First-principles data

rev-vdW-DF2 predicts that an ordered monolayer of the silanetriol C11H27NO3Si (O-H* + R-Si(OH)3 → O-Si(OH)2R* + H2O, R = 11-aminoundecyl) on 4H-SiC(0001) with one OH on every top-layer Si atom (3.49 molecules/nm², 2 per cell) (remark: this kind of calculation missed its lab check; on the hexagonally stacked one of this polytype's two terraces; such tilts were far too large; the silanes aren't cross-linked) has an avg. tail tilt vs. surface normal of 49.5 °. rev-vdW-DF2 gives an ordered monolayer of the phosphonic acid C18H39O3P (R-PO(OH)2 → RPO3H* + ½ H2, R = octadecyl) on clean Ir(111) (4.49 molecules/nm², 2 per cell) (remark: this kind of calculation missed its lab check; such tilts were far too large; a proton has passed between the heads, so the equation gives their average form) an avg. tail tilt vs. surface normal of 37 °.